Simulation summary

* Si (space group #227), aluminum on a silicon site at a coherent twin boundary (CTB) on (111), in the q = -1 charge state: PBEsol on rescaled r2SCAN geometries (VASP) (remark: not checked against measurements) E_seg at the site nearest the fault plane, negative for binding -0.023 eV
* InAs (space group #216), Bi substituting for As at an intrinsic stacking fault (ISF) on (111), in the q = 0 charge state: PBEsol on rescaled r2SCAN geometries (VASP) (remark: not checked against measurements) E_seg at the site nearest the fault plane, negative for binding -0.007 eV
* TiSi2 (space group #70), Ni substituting for Ti at the (001) stacking fault, displacement vector 1/4[110], lattice parameters b < a < c: RPBE on r2SCAN geometries (remark: not checked against measurements) E_seg at the site nearest the fault plane, negative for binding -0.129 eV, segregation energy at the lowest-energy site near the fault (negative = bound) -0.155 eV
* Rh (space group Fm-3m), Pb on Rh's site at the top of the slip by 1/6[11-2] on (111): r2SCAN (remark: not checked against measurements) E_seg at the site nearest the fault plane, negative for binding -0.250 eV, change in fault energy per 1% of sites, estimated for a dilute random solid solution -13.6 mJ/m²
* W_Co defect 0.1 Å beneath the Co/Si-terminated (100) surface of CoSi: RPBE on rescaled rev-vdW-DF2 geometries (remark: the same calculation in rev-vdW-DF2 missed its lab check on pure metals) impurity segregation energy, E(this site) − E(same site type 4.3 Å deep) -0.24 eV
* arsenic substituting for a single rhodium atom 0.5 Å beneath the silicon-terminated (011) surface of RhSi in the MnP structure, As relaxes to an off-site position, axes chosen so that b < a < c: r2SCAN+rVV10 on rescaled rev-vdW-DF2 geometries (remark: the same calculation in rev-vdW-DF2 missed its lab check on pure metals; metastable, as the impurity lies lower away from the site; reference state: a whole plane shifted sideways, so it may depend on the slab's size) impurity segregation energy, E(this site) − E(same site type 3.3 Å deep) -1.60 eV
* GaN (space group #186), zirconium replacing gallium at the prismatic stacking fault on the (11-20) plane, fault vector 1/2[1-101], defect charge q = +1: r2SCAN (remark: not checked against measurements) E_seg at the site nearest the fault plane, negative for binding -0.118 eV
* Ag (space group #225), substitutional Nb on the Ag site at the maximum of the generalized stacking fault energy (GSFE) curve for 1/6[11-2] slip on the (111) plane: r2SCAN (remark: not checked against measurements) E_seg at the site nearest the fault plane, negative for binding 0.038 eV, segregation energy at the lowest-energy site near the fault (negative = bound) 0.003 eV, change in fault energy per 1% of sites, estimated for a dilute random solid solution 2.4 mJ/m²
* substitutional B at the Co site 2.1 Å below the Al/Co-terminated CoAl(110) surface, B moves off-site on relaxation: r2SCAN+rVV10 on rescaled rev-vdW-DF2 geometries (remark: the same calculation in rev-vdW-DF2 missed its lab check on pure metals; the slab may have a lower magnetic state; reference state: run without spin, though it may be magnetic) impurity segregation energy, E(this site) − E(same site type 4.1 Å deep) -1.18 eV
* GaSb (space group #216), P substituting for Sb at an intrinsic stacking fault (ISF) on (111), in the q = 0 charge state: PBEsol on r2SCAN geometries (remark: not checked against measurements) E_seg at the site nearest the fault plane, negative for binding 0.022 eV, segregation energy at the lowest-energy site near the fault (negative = bound) 0.002 eV
* Al (space group Fm-3m), Mo on Al's site at the top of the slip by 1/6[11-2] on (111): PBEsol on r2SCAN geometries (remark: not checked against measurements; the reference site may not be converged) E_seg at the site nearest the fault plane, negative for binding 0.183 eV, segregation energy at the lowest-energy site near the fault (negative = bound) -0.018 eV
* Au (space group Fm-3m), S on Au's site at the top of the slip by 1/6[11-2] on (111): PBEsol on r2SCAN geometries (remark: not checked against measurements; a lower structure may be missing) E_seg at the site nearest the fault plane, negative for binding -0.124 eV
* RuAl (space group #221), Zr_Ru at the (112) APB, R = 1/2[11-1], after in-plane sliding away from the ideal structure: RPBE on r2SCAN geometries (remark: not checked against measurements) E_seg at the site nearest the fault plane, negative for binding -0.749 eV
* TiN (space group Fm-3m), Zr on Ti's site at the top of the slip by 1/2[1-10] on (110): r2SCAN (remark: not checked against measurements) E_seg at the site nearest the fault plane, negative for binding 0.035 eV, segregation energy at the lowest-energy site near the fault (negative = bound) -0.002 eV
* Mo (space group #229), tin on a molybdenum site at a coherent twin boundary (CTB) on (112): RPBE on r2SCAN geometries (remark: not checked against measurements) E_seg at the site nearest the fault plane, negative for binding -0.210 eV
* W (space group #229), substitutional Pt on the W site at the maximum of the generalized stacking fault energy (GSFE) curve for 1/2[11-1] slip on the (112) plane: PBEsol on r2SCAN geometries (remark: not checked against measurements) E_seg at the site nearest the fault plane, negative for binding -1.455 eV
* MoSi2 (space group #139), Zr substituting for Mo at the (110) stacking fault, displacement vector 1/4[1-11]: PBEsol on r2SCAN geometries (remark: not checked against measurements) E_seg at the site nearest the fault plane, negative for binding -0.166 eV, segregation energy at the lowest-energy site near the fault (negative = bound) -0.239 eV
* Cu (space group #225), Ta substituting for Cu at an intrinsic stacking fault (ISF) on (111): r2SCAN (remark: not checked against measurements) E_seg at the site nearest the fault plane, negative for binding 0.019 eV, segregation energy at the lowest-energy site near the fault (negative = bound) -0.026 eV
* Al in place of one Ti atom 1.1 Å below the Si/Ti-terminated Ti5Si3(0001) surface: RPBE on rescaled rev-vdW-DF2 geometries (remark: the same calculation in rev-vdW-DF2 missed its lab check on pure metals; reference state: not fully relaxed) impurity segregation energy, E(this site) − E(same site type 3.8 Å deep) 0.03 eV
* Ru (space group #194), yttrium on a ruthenium site at a coherent twin boundary (CTB) on (10-12): PBEsol on r2SCAN geometries (remark: not checked against measurements; the reference site may not be converged) ΔE_seg (smaller-volume site in the fault plane, negative = segregation favored) 0.374 eV, segregation energy at the lowest-energy site near the fault (negative = bound) -1.499 eV
* ZnO (space group #186), iron on a zinc site at an I1-type (0001) stacking fault, in the q = +1 charge state: PBEsol on r2SCAN geometries (remark: not checked against measurements) dopant segregation energy at the site closest to the fault plane, taken from the side of the polar fault with the lower dopant energy, negative values meaning segregation is favored 0.024 eV, dopant segregation energy at the most favorable site near the fault, taken from the side of the polar fault with the lower dopant energy, negative values meaning segregation is favored 0.005 eV
* Ge in place of one Ni atom 0.7 Å below the Ni-terminated δ-Ni2Si(100) surface, axes b < a < c, Ge relaxes off the site: BEEF-vdW on rescaled rev-vdW-DF2 geometries (remark: the same calculation in rev-vdW-DF2 missed its lab check on pure metals; reference state: a host atom moved far off its site) impurity segregation energy, E(this site) − E(same site type 3.8 Å deep) -1.53 eV
* SiC (space group #186), substitutional V on the Si site at the (5,3) triple Shockley stacking fault on the (0001) plane, polytype 4H, Zhdanov numbers along the outward normal of the Si face, net charge +1: PBEsol on rescaled r2SCAN geometries (VASP) (remark: not checked against measurements; uncertain by about 0.01 eV from the potential step across the fault) energy change on moving the guest from a bulk cubic site on its lower-energy side of the polar fault to the site nearest the fault plane (negative if bound) 0.114 eV, energy change on moving the guest from a bulk cubic site on its lower-energy side of the polar fault to the lowest-energy site near the fault (negative if bound) 0.056 eV
* Ti (space group #194), Si replacing Ti at the I2 fault, (0001) plane,: RPBE on r2SCAN geometries (remark: not checked against measurements) E_seg at the site nearest the fault plane, negative for binding -0.256 eV